Calculated properties

## interstitial N in a stack of amorphous HfO2 between TiN(001) electrodes, 2.2 Å from the electrode's outer plane at interface 1, 8.6×10¹³ per cm²
LAK results
remark: one site in one model; the defect moves or rebonds away from this site; includes a wider rearrangement of the stack; only its sign was checked against measurements
change in electron barrier height, ΔΦ_B,n (positive = higher EWF): 0.68 eV